Computed values

Task: estimate the PBEsol result for cubic ordered K₀.₂₅Na₀.₇₅ (No. 225).
Answer: bulk modulus B0 7 GPa

Q: What does MACE-MPA-0 (machine-learned potential) give for CdHfO3 (R32)?
A: The bulk modulus B0 is 129 GPa.

Q: What does SevenNet-l3i5 (machine-learned potential) give for PbMg2S3O12 (P63/m)?
A: The bulk modulus B0 is 41 GPa.

Q: What does PBE give for rhombohedral Mg₂BeCd₂Te₅ (No. 160)?
A: The bulk modulus B0 is 37 GPa.

Task: estimate the MACE-MPA-0 (machine-learned potential) result for monoclinic FeRu₂Co₃Ni₆ (No. 8).
Answer: bulk modulus B0 202 GPa

Q: What does MACE-MPA-0+D3(BJ) (machine-learned potential) give for triclinic H₅P₃O₁₀ (No. 2)?
A: The bulk modulus B0 is 36 GPa.

Task: estimate the PBE result for tetragonal WGeSi (No. 107).
Answer: bulk modulus B0 194 GPa

Task: estimate the MACE-MPA-0+D3(BJ) (machine-learned potential) result for In3Ga2P2As3 (R3m).
Answer: bulk modulus B0 64 GPa

Task: estimate the PBEsol result for Ga6P3SbAs2 (Pm).
Answer: bulk modulus B0 72 GPa

Q: What does r2SCAN+D3(BJ) give for tetragonal YOI (No. 129)?
A: The bulk modulus B0 is 36 GPa.

Task: estimate the rigid-ion Morse (force field) result for orthorhombic GeSn₂SiO₈ (No. 47).
Answer: bulk modulus B0 254 GPa

Q: What does PET-OMat-S (machine-learned potential) give for Li2ZnSi3 (P3m1)?
A: The bulk modulus B0 is 66 GPa.